With r²SCAN+rVV10, we obtain for SiH(NMe2)3 adsorbed on fluorinated monoclinic HfO2(001), with 7.6 bridging F per nm² (adsorbed as the whole molecule, 0.95 per square nanometre) (remark: partly dissociated, with a bond stretched by over 18%; one of several forms of this termination; the surface is metastable, as it has a lower form) a shortest bond length between an N atom of the adsorbate and an Hf atom of the surface of 2.23 angstrom, a shortest bond length between an Si atom of the adsorbate and an O atom of the surface of 1.70 angstrom, a largest-magnitude change in Si-N bond length on adsorption (signed) of 0.368 angstrom, a largest-magnitude change in C-N bond length on adsorption (signed) of 0.038 angstrom and a largest-magnitude change in Si-H bond length on adsorption (signed) of -0.020 angstrom.